First-principles data

monoclinic Ca3 Cl3 S2 Se1 Tl3 [Cm, #8], +2% axial strain in the [100] direction
functional: DD-r2SCANH
calculated smallest valence-to-conduction band gap at the same k-point: 4.254 eV

In2Al2N3P [Cm], +1.5% uniaxial strain along [001], other dimensions held
functional: HSE06
calculated smallest valence-to-conduction band gap at the same k-point: 0.481 eV
strain energy: 2.366 meV/atom
axial stress under uniaxial loading (tensile positive): 3.400 GPa

hexagonal Li1 N1 O1 Ti1 [P-6m2, #187]
functional: SCAN
calculated smallest valence-to-conduction band gap at the same k-point: 0.914 eV

trigonal Pt1 S6 Se2 Sn3 [P3m1, #156], -1.2% axial strain in the [11-20] direction
functional: TM
calculated smallest valence-to-conduction band gap at the same k-point: 1.536 eV

hexagonal C3 Si2 Ti1 [P6_3mc, #186], +3% axial strain in the [0001] direction
functional: PBEsol
calculated smallest valence-to-conduction band gap at the same k-point: 1.426 eV

ilmenite-type ZnSiO3 [R-3], at 2.5 GPa
functional: PBEsol
calculated smallest valence-to-conduction band gap at the same k-point: 4.250 eV

monoclinic Cd2 Hg2 Mg1 S6 Zn1 [Cm, #8], under biaxial strain of -3% in the (001) plane, other dimensions fixed
functional: DD-RSH-CAM
calculated smallest valence-to-conduction band gap at the same k-point: 2.442 eV

monoclinic Cd1 K2 O4 Pb1 [P2/m, #10]
functional: PBEsol
calculated smallest valence-to-conduction band gap at the same k-point: 0.886 eV

trigonal Bi1 Cd1 F6 Li1 [P3, #143]
functional: DSH
calculated smallest valence-to-conduction band gap at the same k-point: 8.681 eV

monoclinic Au1 Br1 Cl1 I1 Na4 [P2/m, #10], -1.6% axial strain in the [001] direction
functional: PBE0
calculated smallest valence-to-conduction band gap at the same k-point: 3.550 eV

tetragonal Cl1 F4 N1 O1 [I4cm, #108], pressure: 3 GPa
functional: r2SCAN+D3(BJ)-ATM
calculated smallest valence-to-conduction band gap at the same k-point: 2.542 eV

orthorhombic Ge1 Si7 [Cmm2, #35]
functional: HSE06
calculated smallest valence-to-conduction band gap at the same k-point: 0.952 eV